DFT results

Formula; System; Functional; Remark; Shortest bond from adsorbate C to surface Al [Å]; Shortest bond from adsorbate Al to surface O [Å]; Largest change in Al-C bond length on adsorption [Å]; Largest change in C-H bond length on adsorption [Å]
AlMe3 adsorbed on hydroxylated α-Al2O3(1-102), with 4.1 terminal OH and 4.1 bridging OH per nm²; coverage 0.82 per nm², intact; r2SCAN+rVV10; at best metastable, as a reacted form is lower in r2SCAN+rVV10; 2.27; 1.90; 0.070; -0.013